Calculated properties

1. amorphous multicomponent oxide with In, Ga and Zn cations in a mole ratio of 2:1:2, O atom (bonded to 1 In, 1 Ga and 2 Zn; 3.90 Å from the defect) at interstitial H (charge +1; as a hydroxyl; nearest metals Zn at 2.5 Å, Zn at 2.5 Å, Ga at 2.5 Å, In at 2.7 Å and In at 3.2 Å): DFT (r2SCAN) (remark: such values missed their lab check; a learned potential made the glass) ¹⁷O NMR quadrupolar coupling parameter C_Q 2.27 MHz, EFG asymmetry parameter η 0.53
2. amorphous In-Ga-Zn oxide (In:Ga:Zn = 1:1:2), O atom (bonded to 2 In, 1 Ga and 1 Zn; to 1 In, 1 Ga and 1 Zn without the defect; 2.98 Å from the defect) at an O vacancy holding one H (charge -1; as H on metal; the missing O was bonded to 1 In, 1 Ga and 2 Zn; nearest metals In at 1.6 Å, Ga at 1.6 Å, Zn at 2.5 Å, Ga at 2.9 Å and Zn at 2.9 Å): HSE06 on r²SCAN geometries (remark: such values missed their lab check; a learned potential made the glass; metals trap two of the electrons, and in HSE06 such forms are almost never as stable as charge +1) ¹⁷O NMR quadrupolar coupling parameter C_Q 1.76 MHz